Calculated properties

BaAu2S2 (space group I41/amd), at 300 K / r2SCAN+rVV10 / frequency at 50% cumulative lattice thermal conductivity 34 cm^-1 / frequency at 90% cumulative lattice thermal conductivity 72 cm^-1
Cd2BeO3 (space group Cmc21) / r2SCAN + SOC (remark: The undoped crystal's own electrons and holes change the coefficient by 10 μV/K or more up to 10¹⁸ per cm³ at 900 K, and the second set's often at heavier doping and lower temperature too. Those values hang on the gap, and on giving electrons and holes the same relaxation time. r2SCAN usually makes a gap too narrow. HSE06 gives these bands a gap of 2.15 eV) / undoped Seebeck coefficient at 900 K in the density-of-states scattering model -632 μV K⁻¹
Li2BaMg2Si2 (space group R-3m), Mg 2p3/2 core level / HSE06 (remark: The crystal has few states at the Fermi level, so the lifted electron may raise that level in the supercell, and the energy with it. In r2SCAN such crystals' lines lay up to 0.8 eV above those with the electron taken out) / Fermi-level-referenced binding energy (BE) 49.88 eV
MnHf(SO4)3 (space group R3c) / r2SCAN+U / average on-site IFC (Mn) 143 N/m / average on-site IFC (Hf) 413 N/m / average on-site IFC (S) 1268 N/m / average on-site IFC (O) 380 N/m
CsAuS (space group Cmcm, No. 63), electrons in the conduction band / HSE06 + SOC / peak relaxation-time-normalized power factor at 300 K with S at least 100 μV K⁻¹ in absolute value 4.1 ×10¹⁰ W/(m K² s) / peak relaxation-time-normalized power factor at 600 K with S at least 100 μV K⁻¹ in absolute value 11 ×10¹⁰ W/(m K² s) / peak relaxation-time-normalized power factor at 900 K with S at least 100 μV K⁻¹ in absolute value 28 ×10¹⁰ W/(m K² s)
ordered Mg0.5Cd0.5S (space group P-4m2, No. 115) / r²SCAN (remark: signs depend on the cell's orientation) / nonlinear optical coefficient d31 7.05 pm/V
Zn2GeSiAs4 (space group I-4), at 600 K / r²SCAN / frequency at 50% cumulative lattice thermal conductivity 47 cm^-1 / frequency at 90% cumulative lattice thermal conductivity 105 cm^-1
Sr2PN3 (space group Cmce, No. 64) / r²SCAN / wavenumber of the highest-lying longitudinal polar phonon 1015 cm^-1
Ba2MgSbAs (space group Cmc21, No. 36), electrons in the conduction band / HSE06 + SOC / S at carrier concentration 1e+18 cm⁻³ and T = 600 K -485 μV K⁻¹ / S at carrier concentration 1e+19 cm⁻³ and T = 600 K -290 μV K⁻¹ / S at carrier concentration 1e+20 cm⁻³ and T = 600 K -123 μV K⁻¹ / S at carrier concentration 1e+21 cm⁻³ and T = 600 K -58 μV K⁻¹
Ga2TeSe2 (space group I41md, No. 109), at 300 K / r2SCAN+rVV10 / lattice thermal conductivity κL in the a direction 3.1 W m⁻¹ K⁻¹ / b-axis lattice thermal conductivity 3.1 W m⁻¹ K⁻¹ / κph ∥ c 3.0 W m⁻¹ K⁻¹
BaSb3 (space group C2/m, No. 12) / r2SCAN + SOC (remark: The undoped crystal's own electrons and holes change the coefficient by 10 μV/K or more up to 10²⁰ per cm³ at 300 K, up to 10²⁰ at 600 K and up to 10²¹ at 900 K, and the second set's often at heavier doping and lower temperature too. Those values, of which some even have their sign reversed, hang on the overlap, and on giving electrons and holes the same relaxation time. r2SCAN can close a real gap. HSE06 gives these bands no gap) / zero-doping Seebeck coefficient at 300 K in the third most conductive principal direction -8 μV K⁻¹ / zero-doping Seebeck coefficient at 600 K in the third most conductive principal direction -32 μV K⁻¹ / zero-doping Seebeck coefficient at 900 K in the third most conductive principal direction -52 μV K⁻¹
AgZn2AlS4 (space group I-42m, No. 121) / r²SCAN (remark: signs depend on the cell's orientation) / electronic term of the EO tensor element r41 1.00 pm/V / electronic term of the EO tensor element r63 0.97 pm/V